GGA-PBEsol run on CsCl-type HgLa, -1.5% (001) biaxial strain (remark: without LO-TO splitting) finished: top zone-centre optical mode = 81 1/cm
SevenNet-l3i5 (machine-learned potential) run on spinel Ni2MnO4 (remark: not the ground state; without LO-TO splitting) finished: top zone-centre optical mode = 573 1/cm
PET-MAD-S 1.6 (machine-learned potential) run on B12PbSi in P4/mmm (remark: without LO-TO splitting) finished: top zone-centre optical mode = 1312 1/cm
PET-OMat-S (machine-learned potential) run on AlPbAgAs2 in Pmmm (remark: without LO-TO splitting) finished: top zone-centre optical mode = 306 1/cm